Simulation summary

Calculations on PdV2SrSe8 [P-3] with LDA+U yield a B_0 of 48 GPa.
With PET-OMAD-S (machine-learned potential), we obtain for Cu4InY3O8 [R-3m] a B_0 of 124 GPa.
Calculations on PbInI2Br [Cm] with PBEsol yield a B_0 of 11 GPa.
Calculations on GaCuLu [P63/mmc] with PET-OMAD-S (machine-learned potential) yield a B_0 of 84 GPa.
Calculations on W5Ti2 [R-3m] with EAM (force field) yield a B_0 of 220 GPa.
With optB88-vdW, we obtain for AlInZnTe4 [I-4] a B_0 of 30 GPa.
With PBEsol, we obtain for Au4Mg2SeS7 [P1] a B_0 of 69 GPa.
Calculations on LiK2Sb [R3m] with PBEsol yield a B_0 of 12 GPa.
Calculations on Nb2CrCu [Fm-3m] with PET-OMAD-S (machine-learned potential) yield a B_0 of 178 GPa.
Calculations on CdHgSTe [R3m] with r2SCAN yield a B_0 of 46 GPa.
Calculations on Al8CoZr2 [P4/mmm] with PBEsol yield a B_0 of 115 GPa.
With PBEsol, we obtain for Al4BAs3Sb2 [R3m] a B_0 of 66 GPa.
With PBEsol, we obtain for HfMoCN [Pmn21] a B_0 of 279 GPa.
With PET-MAD-S 1.6 (machine-learned potential), we obtain for Al7Ir [Cmmm] a B_0 of 116 GPa.
Calculations on SrSe [P63/mmc] with LDA yield a B_0 of 49 GPa. In experiments on SrSe (Fm-3m), the bulk modulus is 46.7 GPa (298 K, isothermal).
With HSE06, we obtain for NiHfAs [P63/mmc] a B_0 of 172 GPa.